Simulation summary

Task: estimate the DFT (r2SCAN) result for Ni2Cu4Al9 [P-3m1] (external pressure of 5 GPa).
Answer: volumetric strain -3.576 %

Q: What does HSE06+D3 give for Ge2S3H2 [R-3] (at 1.5 GPa)?
A: The volumetric strain is -11.38 %.